According to r2SCAN + one-dimensional multiphonon theory with HSE06 coupling, a Taᵢ center in wurtzite gallium nitride (total magnetic moment 1 μB for q = +4 and 0 μB for q = +3, metastable configuration at q = +4) (remark: the same atoms are lower as another defect; an unsure charge correction; from an extrapolated curve; other routes probably dominate; such values missed their lab check badly, and real capture can be far faster) has a direct multiphonon capture cross-section at 300 K (electron capture at charge +4) of 4.9e-20 cm².
At the DD-r2SCAN + one-dimensional multiphonon theory with HSE06 coupling level, a N_{Si}-Oᵢ pair in c-silicon (overall spin moment 1 μB when the defect charge is 0, 0 μB when it is -1) (remark: from an extrapolated curve; other routes probably dominate; such values missed their lab check badly, and real capture can be far faster) shows a direct multiphonon capture cross-section at 300 K (hole capture at charge -1) of 4.6e-19 cm².